| formula | symmetry | functional | reflectance dip wavelength [nm] | R$_{min}$ at the reflectivity dip [%] |
|---|---|---|---|---|
| BaPdPtAl2 | P4/nmm | DFT-r2SCAN | 410 | 31 |
| CuCa$_6$Sb$_2$ | P$\bar{6}$2m, No. 189 | r2SCAN+rVV10 | 520 | 17 |
| Pt$_8$MgY$_3$ | R3m, No. 160 | DFT-r2SCAN | 670 | 50 |
| Ba2AgTe4 | P-4m2 | r2SCAN+rVV10 | 540 | 11 |
| ScHfNiRh | F-43m | DFT-r2SCAN | 460 | 32 |
| BiZr2O2 | I4/mmm | DFT-r2SCAN | 620 | 34 |
| Sr3Zn3In2 | Cmcm | DFT-r2SCAN | 420 | 47 |
| SrY2Ir2 | I4/mmm | DFT-r2SCAN | 460 | 41 |
| SnGa$_4$Ba$_2$Ge$_3$ | P$\bar{4}$m2, No. 115 | DFT-r2SCAN | 610 | 54 |
| In$_3$Te | Pmmn, No. 59 | r2SCAN+rVV10 | 610 | 69 |
| Ti5Pd5Pt2 | C2/m | DFT-r2SCAN | 560 | 52 |
| InAuZrMg | Pmmm, No. 47 | DFT-r2SCAN | 470 | 39 |
| Pd$_2$La$_2$Sr | P4/mbm, No. 127 | DFT-r2SCAN | 410 | 38 |
| GaZnPt$_2$Sc$_4$ | R$\bar{3}$m, No. 166 | DFT-r2SCAN | 580 | 30 |
| Bi$_2$PdSr | P4/nmm, No. 129 | r2SCAN+rVV10 | 450 | 25 |
| Ir$_3$NbTa$_2$ | Imma, No. 74 | DFT-r2SCAN | 550 | 51 |